Simulation summary

We ran PBEsol on (Be, O)-codoped zb-GaN (Be on 8.33% of cation sites, O on 8.33% of anion sites) (zero stress, one Ga44Be4N44O4 special quasirandom structure (SQS)) (remark: not checked against measurements) and found that its lattice constant a is 4.456 Å. We ran r2SCAN-D4//ωB97X-D3(BJ) on gaseous FeCl2(CO)2⁻ (quartet, anion of: dicarbonyldichloroiron) and found that its electronic energy of the doublet relative to the quartet is 0.04 eV.